Computed values

- rhombohedral PdAu₂Sn₄ in R3̄m, No. 166: SevenNet-0 (machine-learned potential) (remark: doubtful: it relaxed to a cell whose proportions differ from the given one's by over 8%) G_Hill 8.19 GPa, VRH-averaged elastic modulus E 23.56 GPa, elastic stiffness coefficient c11 72.24 GPa, elastic stiffness coefficient c12 58.96 GPa, elastic stiffness coefficient c13 60.93 GPa, elastic stiffness coefficient c33 72.75 GPa
- Sr2PtAgN in P4/mmm: PET-OMAD-S (machine-learned potential) G_Hill 31.01 GPa, VRH-averaged elastic modulus E 79.97 GPa, elastic stiffness coefficient c11 98.15 GPa, elastic stiffness coefficient c12 16.56 GPa, elastic stiffness coefficient c13 41.67 GPa, elastic stiffness coefficient c33 238.5 GPa
- HfZrGe2O8 in I-4: PET-OMAD-S (machine-learned potential) G_Hill 91.98 GPa, VRH-averaged elastic modulus E 242.6 GPa, highest Gamma-point phonon wavenumber of the calculated cell 763.2 cm^-1, E_mix (ref. ZrGeO₄ and HfGeO₄, both I41/a) 0.145 meV/atom, Poisson's ratio νH in the Hill approximation 0.319, speed of sound (longitudinal, polycrystalline) 6.884 km/s
- LiRuBi2O6 in R3: SevenNet-l3i5 (machine-learned potential) (remark: not the ground state) G_Hill 30.40 GPa, VRH-averaged elastic modulus E 75.61 GPa, elastic stiffness coefficient c11 122.1 GPa, elastic stiffness coefficient c12 58.74 GPa, elastic stiffness coefficient c13 15.46 GPa, elastic stiffness coefficient c33 62.47 GPa
- orthorhombic Ti₂VAlN₂ in Imm2, No. 44: PET-OMat-S (machine-learned potential) G_Hill 72.86 GPa, VRH-averaged elastic modulus E 190.5 GPa, Poisson's ratio νH in the Hill approximation 0.307, speed of sound (longitudinal, polycrystalline) 7.455 km/s, S-wave velocity of the polycrystalline material 3.931 km/s, Debye temperature from elastic constants 574.1 K
- tetragonal TiAgZnIn in P4mm, No. 99: PET-OMAD-S (machine-learned potential) G_Hill 39.39 GPa, VRH-averaged elastic modulus E 104.6 GPa, elastic stiffness coefficient c11 146.7 GPa, elastic stiffness coefficient c12 74.61 GPa, elastic stiffness coefficient c13 85.67 GPa, elastic stiffness coefficient c33 128.2 GPa
- AuCuIn2Se4 in I-4: GGA-PBEsol G_Hill 16.42 GPa, VRH-averaged elastic modulus E 45.25 GPa, elastic stiffness coefficient c11 75.59 GPa, elastic stiffness coefficient c12 54.03 GPa, elastic stiffness coefficient c13 54.92 GPa, elastic stiffness coefficient c33 77.44 GPa
- tetragonal ZrPbO₄ in I4̄m2, No. 119: PET-OMat-S+D3(BJ) (machine-learned potential) G_Hill 21.83 GPa, VRH-averaged elastic modulus E 62.36 GPa, elastic stiffness coefficient c11 239.5 GPa, elastic stiffness coefficient c12 88.71 GPa, elastic stiffness coefficient c13 117.7 GPa, elastic stiffness coefficient c33 184.3 GPa
- Al3P2As in Pmn21: PET-OMAD-S (machine-learned potential) G_Hill 40.36 GPa, VRH-averaged elastic modulus E 103.2 GPa, Poisson's ratio νH in the Hill approximation 0.279, empirical-model Hv 6.094 GPa, speed of sound (longitudinal, polycrystalline) 6.805 km/s, S-wave velocity of the polycrystalline material 3.770 km/s
- trigonal Ba₂TeCl₂ in P3̄m1, No. 164: PET-OMat-S (machine-learned potential) G_Hill 12.65 GPa, VRH-averaged elastic modulus E 33.01 GPa, elastic stiffness coefficient c11 43.88 GPa, elastic stiffness coefficient c12 21.22 GPa, elastic stiffness coefficient c13 21.56 GPa, elastic stiffness coefficient c33 37.98 GPa
- orthorhombic Co₂SnPb₃ in Fmm2, No. 42: PET-OMat-S (machine-learned potential) G_Hill 29.29 GPa, VRH-averaged elastic modulus E 76.10 GPa, highest Gamma-point phonon wavenumber of the calculated cell 147.7 cm^-1, Poisson's ratio νH in the Hill approximation 0.299, speed of sound (longitudinal, polycrystalline) 2.988 km/s, S-wave velocity of the polycrystalline material 1.601 km/s
- Sr2AuSb in P4/mmm: PET-OMat-S (machine-learned potential) G_Hill 20.03 GPa, VRH-averaged elastic modulus E 50.63 GPa, elastic stiffness coefficient c11 61.50 GPa, elastic stiffness coefficient c12 23.98 GPa, elastic stiffness coefficient c13 23.12 GPa, elastic stiffness coefficient c33 58.05 GPa
- tetragonal ordered Cs₀.₅Na₀.₅MgAs in P4mm, No. 99: PET-OMat-S (machine-learned potential) G_Hill 10.83 GPa, VRH-averaged elastic modulus E 27.46 GPa, elastic stiffness coefficient c11 57.20 GPa, elastic stiffness coefficient c12 3.54 GPa, elastic stiffness coefficient c13 9.49 GPa, elastic stiffness coefficient c33 26.29 GPa
- orthorhombic AgCu₂AsS₄ in Pmn2₁, No. 31: MACE-MPA-0 (machine-learned potential) G_Hill 19.43 GPa, VRH-averaged elastic modulus E 52.17 GPa, highest Gamma-point phonon wavenumber of the calculated cell 311.8 cm^-1, Poisson's ratio νH in the Hill approximation 0.342, speed of sound (longitudinal, polycrystalline) 4.223 km/s, S-wave velocity of the polycrystalline material 2.068 km/s
- rhombohedral Y₂Rh₃Si in R3̄m, No. 166: PET-OMat-S (machine-learned potential) G_Hill 55.01 GPa, VRH-averaged elastic modulus E 145.6 GPa, elastic stiffness coefficient c11 232.9 GPa, elastic stiffness coefficient c12 75.10 GPa, elastic stiffness coefficient c13 90.08 GPa, elastic stiffness coefficient c33 265.2 GPa
- hexagonal Ti₃ZnN in P6₃/mmc, No. 194: PET-OMat-S (machine-learned potential) G_Hill 61.08 GPa, VRH-averaged elastic modulus E 158.3 GPa, elastic stiffness coefficient c11 238.1 GPa, elastic stiffness coefficient c12 74.33 GPa, elastic stiffness coefficient c13 72.97 GPa, elastic stiffness coefficient c33 247.3 GPa
- tetragonal Ba₂ZnCu in P4/mmm, No. 123: PET-MAD-S 1.6 (machine-learned potential) G_Hill 13.83 GPa, VRH-averaged elastic modulus E 35.05 GPa, elastic stiffness coefficient c11 41.67 GPa, elastic stiffness coefficient c12 17.45 GPa, elastic stiffness coefficient c13 16.19 GPa, elastic stiffness coefficient c33 43.02 GPa
- tetragonal YScGa₂N₄ in P4/mmm, No. 123: PET-OMat-S (machine-learned potential) G_Hill 119.0 GPa, VRH-averaged elastic modulus E 288.5 GPa, elastic stiffness coefficient c11 308.6 GPa, elastic stiffness coefficient c12 93.75 GPa, elastic stiffness coefficient c13 101.4 GPa, elastic stiffness coefficient c33 291.1 GPa
- CaHfIr2Al in I-4m2: PET-OMat-S (machine-learned potential) G_Hill 35.92 GPa, VRH-averaged elastic modulus E 97.94 GPa, elastic stiffness coefficient c11 146.4 GPa, elastic stiffness coefficient c12 101.7 GPa, elastic stiffness coefficient c13 94.55 GPa, elastic stiffness coefficient c33 211.5 GPa
- rhombohedral ordered Mg₀.₅Cd₀.₅O in R3m, No. 160: PET-MAD-S 1.6 (machine-learned potential) G_Hill 29.94 GPa, VRH-averaged elastic modulus E 82.38 GPa, energy difference ΔE with respect to the R3̄m phase 108.4 meV/atom, Poisson's ratio νH in the Hill approximation 0.376, speed of sound (longitudinal, polycrystalline) 5.472 km/s, S-wave velocity of the polycrystalline material 2.440 km/s
- trigonal Li₂TeBr₆ in P3̄1m, No. 162: MACE-MPA-0+D3(BJ) (machine-learned potential) G_Hill 10.90 GPa, VRH-averaged elastic modulus E 27.28 GPa, elastic stiffness coefficient c11 41.74 GPa, elastic stiffness coefficient c12 10.69 GPa, elastic stiffness coefficient c13 7.33 GPa, elastic stiffness coefficient c33 32.30 GPa
- rhombohedral CaNi₂Al in R3̄m, No. 166: PET-OMat-S (machine-learned potential) G_Hill 30.47 GPa, VRH-averaged elastic modulus E 78.63 GPa, elastic stiffness coefficient c11 151.3 GPa, elastic stiffness coefficient c12 63.55 GPa, elastic stiffness coefficient c13 25.17 GPa, elastic stiffness coefficient c33 78.02 GPa
- rhombohedral Ti₃MoCN₃ in R3m, No. 160: PET-MAD-S 1.6 (machine-learned potential) G_Hill 137.1 GPa, VRH-averaged elastic modulus E 350.2 GPa, elastic stiffness coefficient c11 432.0 GPa, elastic stiffness coefficient c12 164.9 GPa, elastic stiffness coefficient c13 184.7 GPa, elastic stiffness coefficient c33 424.8 GPa
- hexagonal Ag₆InSb in P6̄m2, No. 187: PET-OMat-S (machine-learned potential) G_Hill 15.11 GPa, VRH-averaged elastic modulus E 42.37 GPa, elastic stiffness coefficient c11 83.71 GPa, elastic stiffness coefficient c12 64.04 GPa, elastic stiffness coefficient c13 62.52 GPa, elastic stiffness coefficient c33 105.5 GPa
- tetragonal ordered AlP₀.₅As₀.₂₅Sb₀.₂₅ in P4̄2m, No. 111: GFN1-xTB (tight binding) G_Hill 19.05 GPa, VRH-averaged elastic modulus E 51.53 GPa, elastic stiffness coefficient c11 85.43 GPa, elastic stiffness coefficient c12 48.75 GPa, elastic stiffness coefficient c13 43.99 GPa, elastic stiffness coefficient c33 80.14 GPa
- tetragonal BaNiRhP₂ in I4̄m2, No. 119: MACE-MPA-0 (machine-learned potential) G_Hill 34.12 GPa, VRH-averaged elastic modulus E 87.68 GPa, elastic stiffness coefficient c11 133.9 GPa, elastic stiffness coefficient c12 37.96 GPa, elastic stiffness coefficient c13 47.53 GPa, elastic stiffness coefficient c33 86.43 GPa
- Y4Se3S in Pm-3m: PET-OMAD-S (machine-learned potential) G_Hill 30.17 GPa, VRH-averaged elastic modulus E 80.79 GPa, elastic stiffness coefficient c11 217.1 GPa, elastic stiffness coefficient c12 16.65 GPa, elastic stiffness coefficient c44 9.34 GPa, Poisson's ratio νH in the Hill approximation 0.339
- Pb2ZnSnSe4 in P2/m: MACE-MPA-0 (machine-learned potential) G_Hill 14.13 GPa, VRH-averaged elastic modulus E 38.78 GPa, Poisson's ratio νH in the Hill approximation 0.372, speed of sound (longitudinal, polycrystalline) 3.119 km/s, S-wave velocity of the polycrystalline material 1.406 km/s, Debye temperature from elastic constants 158.2 K
- CoIr5Ni3 in P31m: PET-OMat-S (machine-learned potential) G_Hill 140.0 GPa, VRH-averaged elastic modulus E 354.5 GPa, highest Gamma-point phonon wavenumber of the calculated cell 250.5 cm^-1, E_mix (ref. Ir₂Ni and Co₂Ni, both P3̄m1) 13.19 meV/atom, Poisson's ratio νH in the Hill approximation 0.266, speed of sound (longitudinal, polycrystalline) 5.100 km/s
- Sc3Pd2Mg3Si in P-62m: PET-OMAD-S (machine-learned potential) (remark: doubtful: it relaxed to a cell whose proportions differ from the given one's by over 8%) G_Hill 27.21 GPa, VRH-averaged elastic modulus E 73.28 GPa, elastic stiffness coefficient c11 105.8 GPa, elastic stiffness coefficient c12 68.26 GPa, elastic stiffness coefficient c13 67.67 GPa, elastic stiffness coefficient c33 98.77 GPa
- tetragonal La₃AuCu₂ in P4/mmm, No. 123: GGA-PBEsol G_Hill 19.42 GPa, VRH-averaged elastic modulus E 52.90 GPa, elastic stiffness coefficient c11 86.39 GPa, elastic stiffness coefficient c12 52.48 GPa, elastic stiffness coefficient c13 51.93 GPa, elastic stiffness coefficient c33 88.23 GPa
- Ti2Si3C5 in R3m: PET-OMAD-S (machine-learned potential) G_Hill 84.82 GPa, VRH-averaged elastic modulus E 220.9 GPa, elastic stiffness coefficient c11 339.9 GPa, elastic stiffness coefficient c12 101.2 GPa, elastic stiffness coefficient c13 109.1 GPa, elastic stiffness coefficient c33 358.1 GPa